Computed values

CdAl4As4S(011) surface (space group No. 44) by r²SCAN → surface formation energy 1.0 J/m²
chalcopyrite BeSnAs2(213) surface (space group No. 122) by r²SCAN+rVV10 (remark: may be polar) → surface formation energy 1.1 J/m²
Sc3P2Te (space group P63/mmc), (10-11) surface by r²SCAN → surface formation energy 1.1 J/m²
silver tetrachloroaluminate(213) surface (space group No. 82) by r²SCAN (remark: perhaps lowered by a distortion) → surface formation energy 0.1 J/m²
Ga2Ti7O6(40-1) surface (space group No. 12) by r²SCAN → surface formation energy 1.3 J/m²
alpha-strontium metatantalate(201) surface by r²SCAN → surface formation energy 1.0 J/m²
Cu2ZnSnTe2Se2(21-1) surface (space group No. 1) by r²SCAN+rVV10 (remark: may be polar) → surface formation energy 0.5 J/m²
HfMn6Sn6(20-21) surface (space group No. 191) by r²SCAN → surface formation energy 1.0 J/m²
AgCu2SbS4(112) surface (space group No. 82) by r²SCAN+rVV10 → surface formation energy 0.5 J/m²
CuAs(10-10) surface (space group No. 194) by r²SCAN → surface formation energy 0.5 J/m²
molybdenum digermanide(100) surface (space group No. 62) by r²SCAN+rVV10 → surface formation energy 2.2 J/m²
BaLaMgRuO6(121) surface (space group No. 82) by r²SCAN → surface formation energy 1.3 J/m²
Bi6OsO12(1-10) surface (space group No. 2) by r²SCAN → surface formation energy 0.3 J/m²
rock-salt lead telluride(100) surface (space group No. 225) by r²SCAN → surface formation energy 0.2 J/m²
thulium(III) sulfide(100) surface (space group No. 62) by r²SCAN+rVV10 → surface formation energy 0.9 J/m²
CsSbS2(100) surface (space group No. 14) by r²SCAN → surface formation energy 0.1 J/m²
MnCo3Ge2(0001) surface (space group No. 164) by r²SCAN → surface formation energy 1.2 J/m²
La2Cu7Ga3 (space group P2/m), (100) surface by r²SCAN → surface formation energy 1.3 J/m²
A15 V3As(111) surface (space group No. 223) by r²SCAN → surface formation energy 2.5 J/m²
CaZn2As2 (space group P-3m1), (10-12) surface by r²SCAN+rVV10 → surface formation energy 0.8 J/m²
TmRh6Si4(10-11) surface (space group No. 187) by r²SCAN → surface formation energy 2.1 J/m²
MgAl2SnAs4(102) surface (space group No. 121) by r²SCAN+rVV10 → surface formation energy 0.9 J/m²
orthorhombic SrIrO3(001) surface by r²SCAN → surface formation energy 1.3 J/m²
HoAu3Ga7(10-11) surface (space group No. 167) by r²SCAN+rVV10 → surface formation energy 1.2 J/m²